Calculated properties

Q: What does r²SCAN+rVV10 give for Ce1 Cs1 Te6 Th1 in No. 38?
A: The formation energy is -1.28 eV/atom.

Task: estimate the r2SCAN meta-GGA result for In1 Rh1 Sc1 in No. 189.
Answer: formation energy -0.76 eV/atom

Task: estimate the r2SCAN meta-GGA result for Ag4 Ba3 Ge4 in No. 71.
Answer: formation energy -0.42 eV/atom

Task: estimate the r2SCAN meta-GGA result for Co1 Ni1 Pt1 in No. 11.
Answer: formation energy -0.03 eV/atom

Q: What does r2SCAN meta-GGA give for B1 Rh6 Sn4 in No. 194?
A: The formation energy is -0.51 eV/atom.

Task: estimate the r2SCAN meta-GGA result for Sm2Te4O11 in C2/c.
Answer: formation energy -1.98 eV/atom

Task: estimate the r²SCAN+rVV10 result for C22H22CoN8O6S2 in No. 2.
Answer: formation energy -0.23 eV/atom

Q: What does r2SCAN meta-GGA give for Cs2 Np1 O10 S2 in No. 14?
A: The formation energy is -2.20 eV/atom.

Task: estimate the r2SCAN meta-GGA result for Al1 Zr2 in No. 63.
Answer: formation energy -0.34 eV/atom

Q: What does r²SCAN+rVV10 give for Rb3Ce2PaTe6 in C2/m?
A: The formation energy is -1.48 eV/atom.

Task: estimate the r²SCAN+U result for Be2 Cl6 Mn1 in No. 15.
Answer: formation energy -1.60 eV/atom

Q: What does r2SCAN meta-GGA give for B4 Ta3 W3 in No. 38?
A: The formation energy is -0.62 eV/atom.

Task: estimate the r²SCAN+rVV10 result for Bi2 S2 Te1 in No. 166.
Answer: formation energy -0.31 eV/atom

Q: What does r2SCAN meta-GGA give for Cs3KHg2F9 in P-3m1?
A: The formation energy is -2.31 eV/atom.

Q: What does r²SCAN+rVV10 give for As1 Sb1 in No. 166?
A: The formation energy is 0.00 eV/atom.

Task: estimate the r2SCAN meta-GGA result for Hf6SnC in R-3.
Answer: formation energy -0.37 eV/atom